Calculated properties

## α-Al2O3 (R-3c), C_Al-C_Al pair, charge +3, spin 1/2, about C1 symmetry, nucleus: Al with 6 O at 1.83 to 2.00 Å, 1.89 Å from the atom with the most spin
r²SCAN on HSE06 geometries results
quadrupole coupling constant C_Q(²⁷Al): -2.03 MHz
spin density integrated over the atom's Voronoi cell: -0.008 electrons

## wurtzite AlN, O_N-O_N pair, charge +1, spin 1/2, about Cs symmetry, nucleus: Al with 3 N at 1.88 to 1.91 Å and 1 O at 1.98 Å, 2.96 Å from the atom with the most spin, mean of 2 alike
r²SCAN on HSE06 geometries results
remark: this charge is never the stable one
quadrupole coupling constant C_Q(²⁷Al): 10.4 MHz
spin density integrated over the atom's Voronoi cell: 0.107 electrons